YAu5 in F-43m, Ni substituting for Au (6-fold site), 20% Ni; DFT-r2SCAN; N(E) within ~0.4 eV of E$_{F}$: 0.473 states/eV per atom
KLa2TaO6 in C2/m, neutral K vacancy, 40-atom cell, from the pure elements; r2SCAN+D3(BJ) (remark: doubtful: it includes the strain energy of another functional's geometry); formation energy E$_{f}$: 4.55 eV
(110)-oriented MoAl$_{4}$ surface in I4/m, 9.3 Å film; DFT-HSE06; workfunction: 4.10 eV
(100)-oriented In$_{2}$GaPSb$_{2}$ surface in I$\bar{4}$m2, 8.7 Å film; HISS (remark: doubtful: it includes the strain energy of another functional's geometry); γ$_{surf}$: 0.56 J/m^2
Na2PbI4 in Cmmm; DFT-HSE06; formation energy from the elements: -1.20 eV/atom
Mg$_{3}$NiIn$_{3}$Ge$_{2}$ in P$\bar{6}$2m; MACE-MPA-0 (machine-learned potential); bulk modulus B$_{0}$: 55 GPa
YBi5Sc2O12 in P1; DFT-PBEsol; formation energy from the elements: -2.15 eV/atom
Y3Si2 in P4/mbm; PET-OMat-S (machine-learned potential); formation energy from the elements: -0.73 eV/atom
Ge$_{3}$N$_{4}$ (germanium nitride) in P31c, Mn$_{Ge}$ (site 2 of 2), 1 in 12; PBEsol+DMFT; maximum long-time d-shell magnetic moment in the paramagnetic phase: 2.904 μB; largest instantaneous d-shell magnetic moment: 3.152 μB
Cu$_{3}$PS$_{4}$ (copper thiophosphate) in P$\bar{4}$3m, P$_{Cu}^{0}$, 32-atom cell; DFT-HSE06; N(E) within ~0.4 eV of E$_{F}$: 0.011 states/eV per atom
(11$\bar{2}$0)-oriented BeHgS$_{2}$ surface in R3m, 3.7 Å film; MS-PBEl; ionization potential: 6.32 eV
KScTl2I6 in R3, Br substituting for I (site 1 of 2), 1 in 18; r2SCAN+rVV10; substitution energy: -0.56 eV
(10$\bar{1}$0)-oriented CoPt$_{3}$ surface in R$\bar{3}$m, 7.8 Å film; DFT-r2SCAN; workfunction: 5.28 eV
(11$\bar{2}$0)-oriented MgHg$_{2}$ZnTe$_{4}$ surface in R3m, 11.3 Å film; DFT-PBEsol; calculated minimum direct band gap: 0.972 eV
YVGe in P4/nmm, Er substituting for Y, 1 in 8; DFT-PBEsol; unit cell dimension a: 3.861 Å; lattice constant c: 7.583 Å; average distance from the impurity site to the 4 nearest atoms: 2.868 Å; atomic volume change ΔΩ/Ω$_{0}$: -0.056 %
cubic antiperovskite Ba$_{3}$SnO, P$_{O}$, 1 in 8; DFT-r2SCAN; unit cell dimension a: 5.551 Å; average distance from the impurity site to the 6 nearest atoms: 2.947 Å; atomic volume change ΔΩ/Ω$_{0}$: 4.718 %